Simulation summary

[HSE] near-interface carbon interstitial in SiO2/4H-SiC(1-100), in a-SiO2, 1.0 Å from interface 2, bonded to 1 C + 3 Si for q = +2 and 1 C + 2 Si for q = -2 (remark: one site in one model; one charge is only metastable; not converged with the cell's size; its depth differs with its charge; this method missed its lab check; includes rebonding): E_vert(-2 → -1) − EV in 4H-SiC = 1.83 eV, Franck-Condon shift in the final state of the -2 → -1 charge transition = 1.93 eV, total mass-weighted displacement, -1/-2 = 10.2 amu^½ Å